Computed values

Compound, Space group, System, Theory, Surface energy [J m⁻²]
Pd2AuIn, P4/mmm, (101) surface, DFT (r2SCAN), 1.35
C14 Laves phase Cu3Mg2Si(10-13) surface, -, -, DFT (r2SCAN), 1.40
Ga2SrB2O7(112) surface, Cmcm, -, DFT (r2SCAN), 1.02
Heusler GaHfNi2(331) surface, -, no spin, DFT (r2SCAN), 2.03
CoFe7(411) surface, Im-3m, -, DFT (r2SCAN), 2.67
CoNi12Ga2Sb, P4/mmm, (001) surface, DFT (r2SCAN), 1.65
CuReO4, I41/a, (112) surface, r2SCAN+U+rVV10, 0.30
Al3LaTe6(100) surface, I422, -, DFT (r2SCAN), 0.22
ordered Ge0.25Si0.75C(11-20) surface, P63mc, -, r2SCAN+rVV10, 3.14
Sr2Ca3LaCu2Zn4Si6, C2/m, (001) surface, DFT (r2SCAN), 1.13
ThSc8Ca3O16(001) surface, Pm, -, DFT (r2SCAN), 1.15
Al2Fe6C(100) surface, Fm-3m, -, DFT (r2SCAN), 2.06
CuLi2PSe4(112) surface, I-4, -, DFT (r2SCAN), 0.36
Ti4NiCd4, I4/mmm, (110) surface, DFT (r2SCAN), 1.09
Ru3Li(0001) surface, P-3m1, -, DFT (r2SCAN), 0.68
D019 Al3La(0001) surface, -, -, DFT (r2SCAN), 1.26